When TiCa2SiO6 (space group P4/mmm, #123) (P4/mmm ordering, 33% unlike pairs) is calculated with PET-OMAD-S (machine-learned potential), the energy relative to the Fm-3m order is 56.38 meV/atom.

When Mn (space group Fm-3m, #225) is calculated with PBEsol, the elastic constant C44 is 187.6 GPa, the Poisson's ratio (Hill average) is 0.306, the longitudinal speed of sound in a polycrystal is 7.500 km/s, the transverse speed of sound in a polycrystal is 3.964 km/s and the elastic Debye temperature is 605.3 K. Measurements on Mn (A12, I-43m) find a transverse speed of sound of 3280 m/s. Measurements on Mn (I-43m) find a Poisson's ratio of 0.24 (polycrystal, derived from measured elastic moduli) and a longitudinal speed of sound of 5.56 km/s (298 K). Measurements on Mn (phase not stated) find a Debye temperature of 410 K (low temperature limit).

When SnGeSi2O8 (space group Pmmm) is calculated with MACE-MPA-0 (machine-learned potential), the shear modulus (Hill average) is 132.3 GPa and the Young's modulus (Hill average) is 330.9 GPa.

When Cu2InAlO4 (space group P-3m1) (+0.8% biaxial strain in the (0001) plane) is calculated with HSE03, the computed smallest direct gap is 3.067 eV.

We ran PBEsol on FeCo3 (space group Cmmm) and found that its longest distance from Fe to its first shell of neighbours is 2.481 Å.

When ordered WSe1.5S0.5 (space group Cm, #8) (biaxially strained by +1.6% in the (001) plane) is calculated with r2SCAN+D3(BJ), the longest distance from W to its first shell of neighbours is 2.545 Å and the strain normal to the (001) plane is -0.894 %.

We ran PBEsol on Al5InP6 (space group P3m1, #156) and found that its electron effective mass is 0.33 electron masses.

When defect chalcopyrite Al2CdS4 (biaxially strained by -1.2% in the (110) plane) is calculated with r2SCAN (remark: doubtful), the hole mass (harmonic mean over directions) is 1.437 m_e.

We ran MACE-MPA-0 (machine-learned potential) on ordered ZnS0.75Te0.25 (space group Cm, #8) (at 4 gigapascals) and found that its volume is 21 Å³ per atom.

We ran r2SCAN+rVV10 on VGaTe4 (space group P-6m2, #187) and found that its density of states within about 0.2 eV of the Fermi level is 0.640 states/eV per atom, its spin polarisation near the Fermi level is 10.77 % and its largest spin moment on one atom is 1.536 μB.

When MoTiCN (space group P3m1, #156) (biaxially strained by -3.6% in the (10-10) plane) is calculated with LDA (remark: doubtful: the k-mesh, or the interpolation on it, may be too coarse), the density of states within about 0.2 eV of the Fermi level is 0.356 states/eV per atom.

When double perovskite NbScBa2O6 (space group Fm-3m, #225) (biaxially strained by +0.8% in the (001) plane) is calculated with HSE06, the computed smallest direct gap is 4.181 eV.

We ran r2SCAN on Nb3AsP2 (space group Cm) (Cm order with 42% unlike pairs) (remark: doubtful: it includes the strain energy of another functional's geometry) and found that its energy relative to the Cm order with 25% unlike pairs is 3.661 meV/atom.

We ran GW (G0W0@PBE) on GeHfO4 (space group Cmmm, #65) and found that its computed smallest direct gap is 3.369 eV.

We ran PBEsol on AlGaNP (space group P3m1, #156) (biaxially strained by +1% in the (0001) plane) and found that its volume is 15 Å³ per atom.

We ran WC on RuCo (space group P4/nmm, #129) (using the CoFe cell parameters) and found that its density of states within about 0.2 eV of the Fermi level is 1.283 states/eV per atom and its mean Fermi velocity is 3.972 10⁵ m/s.